formula  space group  experiment  functional  electronic permittivity by r2SCAN
In2TeSe4  I4/m  -  DFT-r2SCAN  9.05
Sr2Bi2O5  P21/m  -  DFT-r2SCAN  4.13
Zn<sub>2</sub>SiSe<sub>4</sub>  I-4, No. 82  -  DFT-r2SCAN  6.57
TlCs<sub>2</sub>As<sub>3</sub>P<sub>4</sub>  Cc, No. 9  -  DFT-r2SCAN  5.87
silicon carbide (SiC)  P4<sub>2</sub>/mnm, No. 136  SiC (3C, F-43m): electronic permittivity = 6.52 (index squared extrapolated to zero photon energy, refractive index extrapolation)  DFT-r2SCAN  6.40
SnZn<sub>2</sub>SiN<sub>4</sub>  Pmn2<sub>1</sub>, No. 31  -  DFT-r2SCAN  5.61
Cu2MgSiSe4  Pmn21  -  DFT-r2SCAN  7.04
Lu<sub>2</sub>I<sub>5</sub>Cl  F222, No. 22  -  DFT-r2SCAN  2.87
Sn<sub>2</sub>BeMgP<sub>4</sub>  I-4, No. 82  -  DFT-r2SCAN  9.18
monoclinic ZrO2  P21/c  ZrO2 (phase not stated): electronic permittivity = 4.8 (from refractive index squared)  DFT-r2SCAN  4.88
GeSi<sub>3</sub>  I-42d, No. 122  -  DFT-r2SCAN  12.33
Sn<sub>2</sub>HgMgP<sub>4</sub>  I-4, No. 82  -  DFT-r2SCAN  10.48
ZnMgS<sub>2</sub>  P-4m2, No. 115  -  DFT-r2SCAN  4.54
AcLaO<sub>2</sub>Te  I4mm, No. 107  -  DFT-r2SCAN  5.91
AlCuGeSiAs<sub>4</sub>  I-4, No. 82  -  DFT-r2SCAN  13.54
CsSrH3  Pm-3m  -  DFT-r2SCAN  3.06